DFT results

When the reaction Pt(CH2CHCH2)2(g) + SiH3N(CH3)2(g) → PtSi(s) + 2 CH3CHCH2(g) + CH3NCH2(g) + H2(g) is calculated with RPBE//rev-vdW-DF2 (remark: this method missed its lab check, putting depositions too far uphill), the ΔEel for the reaction is -1.81 eV, the thermodynamic driving force as ΔG of reaction at 200 °C, each gas at 1 bar is -3.32 eV, the thermodynamic driving force as ΔG of reaction at 300 °C, each gas at 1 bar is -3.62 eV and the thermodynamic driving force as ΔG of reaction at 400 °C, each gas at 1 bar is -3.91 eV.
When near-interface Sn_In plus F in an a-HfO₂/a-In₂O₃ stack (0.3 Å into the amorphous In2O3 from interface 1) is calculated with HISS (remark: one site in one model; its depth differs with its charge; not checked against measurements), the energy gain on capture of a free F atom (positive if bound), Fermi level at the a-In₂O₃ conduction band minimum is 4.03 eV.
We ran HSE06 ΔSCF on r²SCAN+rVV10 geometries on an N atom (in a molecule with no bond to the surface; bonded to C and N; accepting an H bond from O) of intact adsorbed 1,2,4-triazole on α-cristobalite SiO₂(101) surface with 2.4 OSi(CH3)3 and 2.4 OH groups per nm² (coverage 0.61 per nm²) (remark: its lab check passed, but had no case like this; one of several forms of this termination) and found that its N 1s binding energy (referenced to the vacuum level of the adsorbate-free surface, calibrated to one measured line) is 404.94 eV.
We ran LAK with a full core hole on r²SCAN geometries on an O atom (neighbours In at 2.04 Å (which has 5 O), In at 2.09 Å (5 O), Zn at 2.31 Å (6 O), In at 2.37 Å (6 O)) in In-Ga-Zn oxide (amorphous, 2:2:1 metal atomic ratio) (defect-free, quenched sample 6, 1 eV broadening, energy scale calibrated to ZnO's measured peak) (remark: not checked against measurements; a learned potential made the glass) and found that its O K-edge absorption cross section at the 1st of 4 peaks is 0.72 Mb, its oxygen K-edge photoabsorption cross section at peak 2 of 4 is 0.74 Mb, its photoabsorption cross-section σ at the 3rd of 4 O K-edge peaks is 0.65 Mb and its σ_abs at the 4th of 4 O K-edge maxima is 0.43 Mb.
We ran DFT-HSE06 on Mn on Nb's site in ferroelectric LiNbO3 (space group R3c) (remark: this method missed its lab check on levels) and found that its emission bandwidth at 300 K for hole capture by a center of charge -2 is 0.76 eV.
We ran DFT-r2SCAN on an In atom (neighbours O at 2.07, 2.11, 2.12, 2.16 and 2.18 Å; nearest metal Zn at 3.00 Å; 5.28 Å from the defect) at an O vacancy holding one H (charge 0; as H on metal; the missing O was bonded to 2 Ga and 1 Zn; nearest metals Ga at 1.7 Å, Zn at 1.9 Å, Ga at 2.3 Å, Zn at 3.0 Å and In at 3.4 Å) in In-Ga-Zn oxide (amorphous, 2:1:2 metal atomic ratio) (remark: not checked against measurements; a learned potential made the glass; it may ionize in a larger cell; this method's Ga and In couplings were 30 to 70% too small in two measured radicals; the isotropic part lacks core polarization; this form is never the stable one in HSE06) and found that its ¹¹⁵In Fermi contact hyperfine coupling is 224 MHz, its ¹¹⁵In A-tensor principal value (smallest by absolute value) is 220 MHz, its ¹¹⁵In A-tensor principal value (middle by absolute value) is 221 MHz and its largest-magnitude principal value of the ¹¹⁵In hyperfine tensor is 231 MHz.
We ran rev-vdW-DF2 on (CH₃)₂NNH₂ adsorbed on Ru(0001) already carrying 11.8 F adatoms per square nanometre (1.02 nm² cell) and found that its net Bader charge of the adsorbate is 0.82 e, its ΔΦ (after minus before adsorption) is -1.82 eV and its highest harmonic wavenumber of the adsorbate is 3143 cm^-1.
We ran HSE06 ΔSCF on a Hf atom (bonded to 6 O at 2.07 to 2.37 Å; 2.5 Å from the defect's centre; 3.5 Å into the amorphous HfO2 from the interface) at an O vacancy (charge -2; spin moment 2 μB; 5.1 Å into the amorphous HfO2 from the interface) in a stack of a-HfO₂/a-Al₂O₃ stack (remark: atoms' shifts narrowly missed their lab check; one small model of the interface; the mean of any spin-split line; includes a wider rearrangement of the stack; the frozen core made Hf's shifts 21% too large in test molecules) and found that its hafnium 4f binding energy minus its average over the interior of the amorphous HfO₂ lacking the defect is -1.91 eV.
We ran DFT-PBEsol on the band of the rock of CH2 bonded to C and S (mixed with the rock of CH3 bonded to C; one mode per cell) at the reacting site after the step EtSH → SEt* + H* (EtSH dissociates at a bond to H) on bare W(110) surface (1.1 nm² cell) (remark: not checked against measurements; the product may have lower forms) and found that its IR band intensity per simulation cell (electric field along the surface normal) is 0.0 km/mol.
We ran RPBE//rev-vdW-DF2 on the reaction MoP(PF3)3* → MoP(PF3)2* + PF3* on Mo/N-terminated β-Mo2N(001) (remark: the program warned about an electronic state; only an estimate, as no saddle converged) and found that its forward barrier Ea,fwd, referenced to the adsorbed reactant is 0.79 eV.
We ran DFT-r2SCAN on GaSb (gallium antimonide) (space group F4̄3m) (in shear on (110) along [001], other stresses relaxed) and found that its strain perpendicular to the slip plane at a shear strain of 21% is 0.7 %, its strain perpendicular to the slip plane at a shear strain of 24.5% is 1.4 %, its strain perpendicular to the slip plane at a shear strain of 28% is 2.3 %, its strain perpendicular to the slip plane at a shear strain of 29.5% is 3.2 % and its strain perpendicular to the slip plane at a shear strain of 31.5% is 4.7 %.
When Ti substituted for Mo at the coincidence interface of tetragonal MoSi₂(110) and the Si-terminated 3C-SiC(111) surface (one solute atom per 0.71 nm², matched at 4:9 surface cells, rotated by 0.1°, SiC strained by -2% and -2.3%) is calculated with DFT-r2SCAN (remark: this method missed its lab check; an idealized interface, with no sites tried inside the SiC), the Rice-Wang strengthening energy per solute atom (positive = strengthening, negative = embrittling), solute remaining on the MoSi₂ surface is 0.03 eV and the change in interfacial work of separation ΔW_sep per area, solute on the MoSi₂ side after fracture is 0.01 J/m^2.
When gaseous quartet IrH3F3 is calculated with ωB97X-D3(BJ) (remark: a species has a lower, rearranged form; a species is a high-lying quartet, not what would really form), the magnitude of the dipole moment is 2.81 D.
We ran r²SCAN-D4//ωB97X-D3(BJ) on the gas-phase ligand exchange Pt(acac)2 + SiH(CH3)3 → PtH(acac) + Si(CH3)3(OC(CH3)(CHC(CH3)(O))) (acac: acetylacetonate) (remark: not checked against measurements) and found that its ΔH_rxn at 298 K is 133.2 kJ/mol.
We ran rev-vdW-DF2 on solid Mn(C5H4tBu)2 (molecular crystal, space group P21/c, 2 formula units per primitive cell) (remark: this method missed its lab check on differences between like compounds; melting and decomposition are ignored; this method overstates metal-organics' vapor pressures, on average over tenfold; this functional's sublimation energies depend on the pseudopotentials) and found that its decimal logarithm of the saturated vapour pressure in Pa at 25 °C is -1.3, its decimal logarithm of the saturated vapour pressure in Pa at 50 °C is 0.1, its decimal logarithm of the saturated vapour pressure in Pa at 100 °C is 2.4, its decimal logarithm of the saturated vapour pressure in Pa at 150 °C is 4.1 and its temperature for a sublimation pressure of 1 Torr is 367 K.
We ran rev-vdW-DF2 on the band of the symmetric C-H stretch of CH3 bonded to Si (3 modes per cell) at the reacting site after the step SiMe3(NMe2) → SiMe3* + NMe2* on Mo(110), with half a layer of O in threefold hollows (2×1) (1.1 nm² cell) (remark: the product may have lower forms) and found that its mean bond distance of the stretching bonds is 1.103 Å.